Compound & Symmetry & Method & Magnetic moment [μB/atom] \\
\hline
orthorhombic Sc₅Hf₃ & Pmm2, orthorhombic & DFT-r2SCAN & 0.01 \\
rhombohedral AgFe₃(CO₃)₄ & R32, rhombohedral & r²SCAN+U & 0.00 \\
cubic Co₃SiH & Pm-3m, cubic & DFT-r2SCAN & 0.00 \\
orthorhombic CsFe₂Se₃ & Cmcm, orthorhombic & r²SCAN+rVV10 & 0.00 \\